Simulation summary

PBEsol predicts that Hg3Se4Sn [I-42m, No. 121] has a lowest q = 0 optical phonon frequency ν_opt (minus sign if imaginary) of 15.08 1/cm.

PBEsol gives CHf2Rh6 [Fm-3m, No. 225] a lowest q = 0 optical phonon frequency ν_opt (minus sign if imaginary) of 97.72 1/cm.

PBEsol predicts that Ru4V5W [P4/mmm, No. 123] has a lowest q = 0 optical phonon frequency ν_opt (minus sign if imaginary) of 65.78 1/cm.

PET-MAD-S 1.6 (machine-learned potential) gives GaHf2Nb [P4/mmm, No. 123] a lowest q = 0 optical phonon frequency ν_opt (minus sign if imaginary) of 87.93 1/cm.

PET-OMat-S (machine-learned potential) predicts that Ag2CaSe2 [P-3m1, No. 164] has a lowest q = 0 optical phonon frequency ν_opt (minus sign if imaginary) of 58.67 1/cm.

PBEsol gives Bi2Sr6Zn [P-62m, No. 189] a lowest q = 0 optical phonon frequency ν_opt (minus sign if imaginary) of 46.27 1/cm.

PBEsol predicts that Fe2Mn5 [C2/c, No. 15] has a lowest q = 0 optical phonon frequency ν_opt (minus sign if imaginary) of 154.2 1/cm.

PBEsol gives Pd5Se4 [P21/c, No. 14] a lowest q = 0 optical phonon frequency ν_opt (minus sign if imaginary) of 49.66 1/cm.

PBEsol predicts that AgPd5Sn3 [P63/mcm, No. 193] has a lowest q = 0 optical phonon frequency ν_opt (minus sign if imaginary) of -28.30 1/cm.

PET-MAD-S 1.6 (machine-learned potential) predicts that AgAu2Mg4Rh [R-3m, No. 166] has a lowest q = 0 optical phonon frequency ν_opt (minus sign if imaginary) of 58.22 1/cm.

EAM (force field) gives CoFe3Ni [R3m, No. 160] (remark: not the ground state) a lowest q = 0 optical phonon frequency ν_opt (minus sign if imaginary) of 62.88 1/cm.

EAM (force field) predicts that Pd2Au5Ag2 [C2/m] has a lowest q = 0 optical phonon frequency ν_opt (minus sign if imaginary) of 53.90 1/cm.